First-principles data

Q: What does DFT-r2SCAN give for LiBiHfS₄ (Imma, no. 74)?
A: The heat of formation is -1.28 eV atom⁻¹.

Q: What does DFT-r2SCAN give for Sr₂Pd₄ZnSb₃ (P4̄m2, no. 115)?
A: The absorptive part of the interband relative permittivity at 0.5 eV is 53, the absorptive part of the interband relative permittivity at 0.75 eV is 24, the absorptive part of the interband relative permittivity at 1 eV is 21, the absorptive part of the interband relative permittivity at 1.25 eV is 22, the absorptive part of the interband relative permittivity at 1.5 eV is 19 and the absorptive part of the interband relative permittivity at 2 eV is 11.

Task: estimate the r2SCAN+rVV10 result for RbAc₂I₇ (Cmmm, no. 65).
Answer: Bader partial charge averaged over Rb sites 0.92 e, Bader partial charge averaged over Ac sites 2.05 e and Bader partial charge averaged over I sites -0.72 e

Q: What does r2SCAN+rVV10 give for C₆H₆Au₂N₄Sn (C2/c, no. 15)?
A: The Sn-site V_zz is -68.1 ×10²¹ V/m² and the (V_xx − V_yy)/V_zz at the Sn site is 0.03.

Task: estimate the r2SCAN+U result for K₂Co₃F₈ (C2/m, no. 12).
Answer: heat of formation -2.56 eV atom⁻¹

Task: estimate the DFT-r2SCAN result for Ba₃PtAg₂ (P2/m, no. 10).
Answer: heat of formation -0.40 eV atom⁻¹

Task: estimate the r2SCAN+U result for CaMgMnO₄F (C2/c, no. 15).
Answer: hole eff. mass (b direction) 3.8 m_e, effective mass of holes at 12° to the c-axis 4.6 m_e and hole eff. mass (12° from bc-plane normal) 11 m_e

Q: What does r2SCAN+U give for Tl2MnCrF6 (I4/mmm)?
A: The energy above hull (E_hull) is 25 meV/atom, the calculated density is 6.81 g/cm³ and the ΔE_f with SOC is -2.457 eV atom⁻¹.

Q: What does r2SCAN+rVV10 give for K3Tl3SnBr8 (R-3m)?
A: The occupation n_3p per K atom is 6.0, the occupied K 3p band center relative to the valence band maximum is -12.66 eV, the occupation n_6s per Tl atom is 2.0, the occupied Tl 6s band center relative to the valence band maximum is -3.74 eV, the occupation n_6p per Tl atom is 0.8 and the occupation n_5s per Sn atom is 2.0.

Task: estimate the r2SCAN+U+rVV10 shifted to the HSE06 gap result for Rb₂CoCl₅ (P2/m, no. 10).
Answer: long-wavelength index of refraction 1.89, electronic dielectric constant 3.56, refractive index n (λ = 589 nm) 2.32, static electronic birefringence 0.246, birefringence at 589 nm 0.784 and direct absorption onset at α = 1 μm⁻¹ 1.72 eV

Task: estimate the DFT-HSE06 result for Ac₃Al₂VO₉ (P3̄m1, no. 164).
Answer: calculated lowest direct bandgap 3.01 eV and calculated band gap including spin-orbit coupling 2.90 eV

Task: estimate the DFT-r2SCAN result for Rh₂Zn₂Ge (P4/mbm, no. 127).
Answer: lightness (L*) 74, CIELAB a* 3, b* 2 and C* value in CIELAB color space 4

Task: estimate the r2SCAN+rVV10 result for Lu₂PoS₂ (Immm, no. 71).
Answer: S-site V_zz -0.49 ×10²¹ V/m², (V_xx − V_yy)/V_zz at the S site 0.22, absolute value of the nuclear quadrupole coupling constant of sulfur 0.825 MHz and frequency of the uppermost S NQR line 0.416 MHz

Task: estimate the r2SCAN+U result for CuCo₂Fe₃(PO₄)₆ (P1, no. 1).
Answer: plasma frequency 0.21 eV, rms electron group velocity at E_F 0.58 ×10⁵ m/s, bulk resistivity × electron mean free path 673 ×10⁻¹⁶ Ω m², lowest plasma frequency ω_p 0.13 eV, max. plasma freq. 0.26 eV and ρλ along the most favorable axis 477 ×10⁻¹⁶ Ω m²

Task: estimate the DFT-r2SCAN result for La₄Co₂Cu (Cmcm, no. 63).
Answer: volume 26.3 Å³ per atom

Task: estimate the DFT-r2SCAN result for Ru3Zn (P-6m2).
Answer: worst-axis ρ_0λ 22.4 ×10⁻¹⁶ Ω m²